Computed values

At the r²SCAN level, BaIr3Si7 [R-3c] shows a DOS at the Fermi level (SOC included) of 0.28 per eV per atom.
At the r2SCAN+rVV10 level, Ba2YMg2Bi4 [C2/m] shows a DOS at the Fermi level (SOC included) of 0.18 per eV per atom.
At the r2SCAN+rVV10 level, SnTe2Se [Cmcm] shows a DOS at the Fermi level (SOC included) of 0.37 per eV per atom.
According to r²SCAN, Co3Sn2Se2 [R-3m] has a DOS at the Fermi level (SOC included) of 0.30 per eV per atom.
At the r²SCAN level, DyAgPb [P63mc] shows a DOS at the Fermi level (SOC included) of 0.12 per eV per atom.
At the r²SCAN level, Mg3Pt2Al [Fd-3m] shows a DOS at the Fermi level (SOC included) of 0.36 per eV per atom and a cohesive energy including spin-orbit coupling of 4.00 eV/atom.
At the r²SCAN level, Sc4Ru2CuSn [R-3m] shows a DOS at the Fermi level (SOC included) of 0.54 per eV per atom.
At the r²SCAN level, Zr4Sn2CN [P-3m1] shows a DOS at the Fermi level (SOC included) of 0.35 per eV per atom.